Simulation summary

ordered Cd₀.₇₅Zn₀.₂₅S₀.₅Te₀.₅ [R3m], biaxially strained by +0.5% in the (0001) plane
functional: optB88-vdW
E_strain: 0.377 meV per atom
average in-plane stress (σxx + σyy)/2 (tensile > 0): 0.404 GPa

AlPt₂Pd₂ [I4/mmm], under uniaxial strain of +2% in the [100] direction
functional: MACE-MPA-0 (machine-learned potential)
E_strain: 2.262 meV per atom
uniaxial tensile stress (negative in compression): 2.257 GPa

GaBPAs [R3m], biaxially strained by -1.2% in the (0001) plane
functional: DFT (PBEsol)
E_strain: 3.971 meV per atom
average in-plane stress (σxx + σyy)/2 (tensile > 0): -2.966 GPa

21R-SiC [R3m], +4.5% shear strain between [1-100] and [0001]
functional: PET-OMat-S+D3(BJ) (machine-learned potential)
E_strain: 10.49 meV per atom
stress in shear: 7.296 GPa

Fe2PtAu3Ir2 [Pmmm], -1.6% biaxial strain in the (010) plane
functional: MACE-MPA-0 (machine-learned potential)
E_strain: 5.667 meV per atom
average in-plane stress (σxx + σyy)/2 (tensile > 0): -3.863 GPa

trirutile-type magnesium ditantalate, +3% [110] uniaxial strain, lateral dimensions fixed
functional: PET-OMat-S (machine-learned potential)
E_strain: 11.40 meV per atom
uniaxial tensile stress (negative in compression): 9.965 GPa

Ni₃Cu₃V₂ [Pmmm], +3.6% [010] uniaxial strain, lateral dimensions fixed
functional: PET-OMat-S (machine-learned potential)
remark: doubtful: it relaxed to a cell whose proportions differ from the given one's by over 8%
E_strain: 9.816 meV per atom
uniaxial tensile stress (negative in compression): 7.039 GPa

CSi₅ [C222], biaxially strained by +3% in the (010) plane
functional: Tersoff (force field)
E_strain: 17.92 meV per atom
average in-plane stress (σxx + σyy)/2 (tensile > 0): 5.844 GPa

Co₂RuGeSi₂ [Amm2], under uniaxial strain of +1% in the [001] direction
functional: SevenNet-0 (machine-learned potential)
E_strain: 0.408 meV per atom
uniaxial tensile stress (negative in compression): 1.106 GPa

BaGeAs₂O₈ [C2/m], biaxially strained by +0.8% in the (001) plane
functional: PET-OMAD-S+D3(BJ) (machine-learned potential)
E_strain: 0.974 meV per atom
average in-plane stress (σxx + σyy)/2 (tensile > 0): 1.403 GPa

NbTaZr [P3m1], biaxially strained by -2.4% in the (0001) plane
functional: SevenNet-0 (machine-learned potential)
E_strain: 10.49 meV per atom
average in-plane stress (σxx + σyy)/2 (tensile > 0): -4.069 GPa

TaNb₂SiGe₅ [C2], biaxially strained by +2.4% in the (001) plane
functional: PET-OMat-S (machine-learned potential)
E_strain: 14.26 meV per atom
average in-plane stress (σxx + σyy)/2 (tensile > 0): 5.672 GPa